Simulation summary

| Compound | Symmetry | Case | Theory | Result |
|---|---|---|---|---|
| NbPd4 | I4/m, tetragonal | - | WC | average DOS within approximately ±0.2 eV of the Fermi level 0.774 states/eV per atom |
| MnPt7Ge2 | I4/mmm | - | DFT-r2SCAN | average DOS within approximately ±0.2 eV of the Fermi level 0.462 states/eV per atom; spin polarization near the Fermi level -4.86 %; highest spin moment of any atom 4.236 Bohr magnetons |
| Ca2Pd2Au3 (001) | C2/m, monoclinic | t_film = 6.4 Å | HISS | average DOS within approximately ±0.2 eV of the Fermi level 0.343 states/eV per atom |
| Hf3Te2 | I4/mmm | sheet, 3 layers | r2SCAN+rVV10 | average DOS within approximately ±0.2 eV of the Fermi level 0.396 states/eV per atom |
| IrCuB (100) | Fdd2, orthorhombic | t_film = 8.6 Å | DFT-r2SCAN | average DOS within approximately ±0.2 eV of the Fermi level 0.326 states/eV per atom |
| SrPdNiGa5 (100) | Imm2, orthorhombic | t_film = 10.0 Å | DFT-r2SCAN | average DOS within approximately ±0.2 eV of the Fermi level 0.437 states/eV per atom |
| Sc2FeCo3 | - | (10-10) film, thickness: approx. 8 Å, indexing: ordered cell | DFT-r2SCAN | average DOS within approximately ±0.2 eV of the Fermi level 0.764 states/eV per atom; spin polarization near the Fermi level -35.76 %; highest spin moment of any atom 2.713 Bohr magnetons |
| YRhAu2 | I4/mmm, tetragonal | - | DFT-HSE06 | average DOS within approximately ±0.2 eV of the Fermi level 0.229 states/eV per atom; mean Fermi speed 6.289 10⁵ m/s |
| Pd5Te (100) | Cmmm, orthorhombic | t_film = 8.1 Å | TM | average DOS within approximately ±0.2 eV of the Fermi level 0.928 states/eV per atom |
| Ti2PdNi2 | P4/mbm | (100) surface, 10.1 Å film | DFT-PBEsol | average DOS within approximately ±0.2 eV of the Fermi level 0.821 states/eV per atom |
| Ni3Sn (10-10) | P63/mmc, hexagonal | t_film = 9.1 Å | r2SCAN+rVV10 | average DOS within approximately ±0.2 eV of the Fermi level 1.014 states/eV per atom |
| La2Rh2Pd (101) | P4/mbm, tetragonal | t_film = 3.4 Å | r2SCAN+SOC | average DOS within approximately ±0.2 eV of the Fermi level 0.482 states/eV per atom |